a free-standing (010) film of 6 cation layers cut from monoclinic (P21/c) HfO2, with 1 × (O replaced by 2 Cl) on each face per 26 Å² cell; PBEsol on r²SCAN+rVV10 geometries (remark: not checked against measurements); surface energy γ (mean of both faces, relative to the crystal and free HCl and H2O at 0 K) 1.17 J/m²; E_form referenced to monoclinic P21/c bulk and free molecular HCl and H2O at 0 K 320.0 meV per cation; reaction energy ΔE_r of the pristine film with HCl, releasing H2O, per O replaced by 2 Cl (negative if favourable) -0.511 eV; unsigned vacuum potential jump ΔV_vac between opposite faces 0.01 eV
isolated slab with 7 metal-atom layers built from bulk non-polar Pbcn Hf0.5Zr0.5O2 in the (011) orientation, indexed with a = 4.9 Å, b = 5.7 Å, c = 5.2 Å, alternating Hf/Zr layers, no adsorbates; HSE06 on r²SCAN+rVV10 geometries (remark: not checked against measurements); surface energy γ (mean of both faces) 1.59 J/m²; energy above the bulk monoclinic (P21/c) polymorph 625.6 meV per cation; E(parent bulk) − E(monoclinic P21/c bulk) 84.1 meV per cation; unsigned vacuum potential jump ΔV_vac between opposite faces 0.26 eV
unsupported (010) nanosheet comprising 6 cationic layers of m-ZrO2 (P21/c), biaxially strained by +3%, no adsorbates; r²SCAN+rVV10 (remark: not checked against measurements); surface energy γ (mean of both faces, relative to the equally strained crystal) 1.91 J/m²; energy relative to the unstrained bulk monoclinic (P21/c) phase 610.1 meV per cation; energy of the equally strained parent crystal relative to the unstrained bulk monoclinic (P21/c) phase 44.8 meV per cation; unsigned vacuum potential jump ΔV_vac between opposite faces 0.00 eV
ScSi in Cmcm, (110)-oriented surface, outer planes as cut: Si/Sc/Sc/Si at depths of 0.0/1.0/2.1/3.1 Å, axes: 4.0 × 9.9 × 3.7 Å; RPBE//rev-vdW-DF2 (remark: not checked against measurements); surface energy γ 2.03 J/m²